Calculated properties

1. tetragonal MgKRbCl4 [I4mm, no. 107]: r²SCAN+rVV10 hole effective mass in the ab plane 5.3 m₀, hole mass parallel to the c-axis 2.4 m₀
2. Ca3(BO3)P [P63/mmc]: DFT (r2SCAN) hole effective mass in the ab plane 43 m₀, hole mass parallel to the c-axis 0.57 m₀
3. monoclinic Ni2BaS4 [P21/m, no. 11]: DFT (r2SCAN) hole effective mass along b 2.9 m₀, hole effective mass at 8 degrees from the crystallographic a direction 2.9 m₀, effective hole mass along a direction tilted 8° from the normal to the a–b plane 4.5 m₀
4. monoclinic Er2HoTl3Te6 [C2/m, no. 12]: r²SCAN+rVV10 hole effective mass perpendicular to the ab plane 0.15 m₀, a-axis hole effective mass 0.28 m₀, hole effective mass along b 0.28 m₀
5. triclinic Cu5O10P2 [P-1, no. 2]: DFT (r2SCAN) m_h* (30° from b*) 2.4 m₀, hole effective mass at 29 degrees from the crystallographic a direction 7.9 m₀
6. C13H22O3 [P21]: r²SCAN+rVV10 m_h* along [10−1] 7.2 m₀, hole effective mass along b 17 m₀
7. monoclinic VPbRbS4 [P21/m, no. 11]: r²SCAN+rVV10 hole effective mass along b 0.99 m₀, hole effective mass at 21° from the normal to the bc plane 1.8 m₀, m*_h (10° off [10−1]) 3.8 m₀
8. tetragonal InTl4I5 [I4/m, no. 87]: r²SCAN+rVV10 hole effective mass in the ab plane 0.84 m₀, hole mass parallel to the c-axis 0.31 m₀
9. tetragonal C4H12Cl2CuN20 [P4nc, no. 104]: r²SCAN+rVV10 hole mass parallel to the c-axis 0.52 m₀
10. triclinic C15H16O2S [P-1, no. 2]: r²SCAN+rVV10 hole effective mass at 17 degrees from the crystallographic a direction 9.7 m₀, m_h* (17° from b*) 22 m₀
11. orthorhombic BaV2O8Se [Pnma, no. 62]: DFT (r2SCAN) a-axis hole effective mass 6.3 m₀, hole effective mass along b 9.3 m₀, hole mass parallel to the c-axis 29 m₀
12. trigonal FeMn2BaH8 [P-3, no. 147]: DFT (r2SCAN) hole effective mass in the ab plane 10 m₀, hole mass parallel to the c-axis 10 m₀
13. triclinic C6H11N2O4P [P-1, no. 2]: r²SCAN+rVV10 a-axis hole effective mass 4.3 m₀
14. monoclinic Al2Rb3As3 [P21/m, no. 11]: r²SCAN+rVV10 hole effective mass along b 0.83 m₀, hole mass parallel to the c-axis 1.1 m₀, m_h* (⊥ bc plane) 30 m₀
15. CsTl2HCl4 [Fmm2]: r²SCAN+rVV10 a-axis hole effective mass 0.30 m₀, hole mass parallel to the c-axis 0.67 m₀, hole effective mass along b 2.4 m₀
16. monoclinic Ca3SiO4Cl2 [P21/c, no. 14]: DFT (r2SCAN) hole mass parallel to the c-axis 1.3 m₀, hole effective mass along b 4.7 m₀